| Crystal | Space group | Case | Method | K_0 [GPa] | lab value |
|---|---|---|---|---|---|
| SiGe | P3m1 | - | PBEsol | 81 | - |
| BeAg2GeS4 | I-4 | - | PET-OMat-S (machine-learned potential) | 65 | - |
| ZnAl5 | Cmmm | - | PBEsol | 83 | - |
| Mg-Sn compound Mg₅Sn₃ | P4/mmm | - | r2SCAN | 47 | - |
| RbLiTeBr4Cl2 | C2 | - | r2SCAN | 13 | - |
| TiSn2O6 | P-31m | - | rigid-ion Morse (force field) | 206 | - |
| Nb-Mn-Ru-Ga compound NbMnRuGa | F4̄3m | - | MACE-MPA-0 (machine-learned potential) | 214 | - |
| Sr-Ir-Ni compound SrIrNi | Imma | - | PET-OMat-S (machine-learned potential) | 111 | - |
| CdTe (cadmium(II) telluride) | P6₄22 | - | Stillinger-Weber (force field) | 45 | CdTe (zincblende, F-43m): bulk modulus 42.5 GPa (ultrasonic) |
| filled β-cristobalite-type CsTaN₂ | Fd3̄m | - | PET-OMat-S (machine-learned potential) | 102 | - |
| Sr-Ag-Al compound SrAgAl | P6̄2m | - | r2SCAN | 44 | - |
| Pt₂Ni₃Ge₄ (platinum nickel germanide) | P3m1 | - | r2SCAN | 162 | - |
| cubic potassium tantalum oxide | - | - | LDA | 218 | bulk modulus 235 GPa (cubic perovskite, adiabatic) |
| TiNbPt10 | C2/m | - | SevenNet-l3i5 (machine-learned potential) | 231 | - |
| PbSrSTe | R3m | - | HSE06 | 43 | - |
| SnSiSe | P4/nmm | - | PBEsol | 51 | - |
| NbNi5 | F-43m | - | MACE-MPA-0 (machine-learned potential) | 234 | - |
| Cr-Rh compound CrRh₂ | I4/mmm | - | HSE12s | 280 | - |
| Zr₂PtNiSi₂ (zirconium platinum nickel silicide) | R3m | - | PBEsol | 162 | - |
| Co₂GaGe (cobalt gallium germanide) | Fm3̄m | with the lattice vectors of Co₂AlGe | BEEF-vdW | 186 | - |
| ZrSi (zirconium monosilicide) | Cmmm | with the lattice vectors of TiSi | PBEsol | 267 | - |
| SrPbHgO₂Cl₂ | Cm | - | HSE06 | 38 | - |
| Mn-Fe-Cd compound MnFe₂Cd | P4/mmm | - | PBEsol | 132 | - |
| Ti-Ru-Ni-Bi compound Ti₂RuNiBi₂ | I4̄2d | - | HSE06 | 137 | - |
| Mo-Cr compound Mo₈Cr | I4/mmm | - | PBEsol | 278 | - |
| NbW₂MoSe₈ (niobium tungsten molybdenum selenide) | P3m1 | - | rVV10 | 50 | - |
| Hf₂ZrVN₄ (hafnium zirconium vanadium nitride) | Pmmm | - | r2SCAN | 260 | - |
| GaPbIO6 | P312 | - | r2SCAN | 107 | - |
| Au4Cu3 | Immm | - | SevenNet-l3i5 (machine-learned potential) | 133 | - |
| Ta-W-Co compound TaW₆Co | P4/mmm | - | PBEsol | 290 | - |
| C5H10N10S2 | P-1 | - | HSE06+D3(BJ) | 8 | - |
| Mg-Cu-Al compound Mg₃Cu₄Al | I4/mmm | - | PET-MAD-S 1.6 (machine-learned potential) | 85 | - |